Li2CaO2 (P-3m1) by r2SCAN+U, at the excited state's structure → Eu²⁺ 5d electron binding energy relative to the conduction band edge 0.94 eV